Computed values

orthorhombic PdSe2, r2SCAN-optimized structure by G0W0 from r2SCAN, plus r2SCAN's shift by spin-orbit coupling => computed min. direct gap 1.38 eV
normal spinel MgAl2O4 by PBE => computed min. direct gap 5.13 eV